| compound | space group | case | method | remark | result |
|---|---|---|---|---|---|
| SnO | - | 2D slab | LDA | - | ionization energy 5.77 eV |
| PdAl2 | Fm-3m | at 16 GPa | HSE06 | - | density of states within about 0.2 eV of the Fermi level 0.306 states/eV per atom; mean Fermi velocity 12.81 10⁵ m/s |
| SF$_6$ | Im$\bar{3}$m | under 6 GPa | rev-vdW-DF2 | - | lowest optical phonon at the zone centre (negative if imaginary) -97.29 cm⁻¹ |
| MgBeZn$_2$S$_4$ | I$\bar{4}$2m | - | MACE-MPA-0 (machine-learned potential) | - | lowest optical phonon at the zone centre (negative if imaginary) 102.5 cm⁻¹ |
| Ca2SnPbAsP | P4mm | +1% biaxial strain in the (001) plane | r²SCAN | - | strain normal to the (001) plane -0.402 % |
| Rb2TeSeS4 | P1 | +2.4% uniaxial strain along [001], other dimensions held | HSE06 | doubtful | hole mass (harmonic mean over directions) 1.397 m_e |
| BaSn$_6$ | Cmcm | - | r²SCAN | - | volume 34.3 Å³ per atom |
| Cu$_4$ZnHgGe$_2$S$_2$Se$_6$ | Cm | biaxially strained by -1.5% in the (001) plane | HSE06 | - | calculated band gap 0.87 eV |